DFT results

SrYCuTe3 (Cmcm), (011) surface by r2SCAN+rVV10 → surface energy per unit area 0.51 J/m^2
tetragonal Mn$_{2}$Co$_{4}$NiSiB$_{2}$(211) surface (P4/mbm, tetragonal) by r²SCAN → surface energy per unit area 2.68 J/m^2
tetragonal AgZn$_{2}$GaO$_{4}$(110) surface (I$\bar{4}$2m, tetragonal) by r²SCAN → surface energy per unit area 1.10 J/m^2
Tl2Ag2GeTe4 (P2/c), (101) surface by r2SCAN+rVV10 (remark: perhaps lowered by a distortion) → surface energy per unit area 0.24 J/m^2
Zr3O (Cmmm), (130) surface by r²SCAN → surface energy per unit area 1.91 J/m^2
Ba2YInTe5 (Cmc21), (010) surface by r²SCAN → surface energy per unit area 0.30 J/m^2
orthorhombic K$_{2}$Te$_{3}$ (dipotassium tritelluride) (Cmc2$_{1}$, orthorhombic), (112) slab by r2SCAN+rVV10 → surface energy per unit area 0.31 J/m^2
Mn3Pd5 (Cmmm), (110) surface by r²SCAN → surface energy per unit area 1.81 J/m^2
brüggenite (Ca(IO$_{3}$)$_{2}$·H$_{2}$O), (110) slab by r²SCAN → surface energy per unit area 0.41 J/m^2
tetragonal YPd$_{5}$Al$_{2}$(116) surface (I4/mmm, tetragonal) by r²SCAN → surface energy per unit area 1.65 J/m^2
tetragonal BiAlTeCl$_{4}$(101) surface (I$\bar{4}$, tetragonal), alternate slab termination by r2SCAN+rVV10 → surface energy per unit area 0.24 J/m^2
monoclinic Er$_{2}$Te$_{4}$O$_{11}$(201) surface (C2/c, monoclinic) by r²SCAN → surface energy per unit area 0.48 J/m^2
tetragonal BeZnGe$_{2}$As$_{4}$(102) surface (I$\bar{4}$, tetragonal) by r²SCAN → surface energy per unit area 0.84 J/m^2
orthorhombic YVB$_{4}$(110) surface (Pbam, orthorhombic) by r²SCAN → surface energy per unit area 2.76 J/m^2
monoclinic Hg$_{2}$CdTe$_{3}$(010) surface (Cc, monoclinic) by r2SCAN+rVV10 → surface energy per unit area 0.29 J/m^2
PbTm2S4 (001) surface (Pnma) by r²SCAN → surface energy per unit area 0.49 J/m^2